r2SCAN+rVV10 with HSE06 band edges gives the orthorhombic Ge2ON2(110)/cubic ZnS(110) interface a valence band step from ZnS to Ge2ON2 of -0.34 eV and a conduction band step from ZnS to Ge2ON2 of 0.71 eV.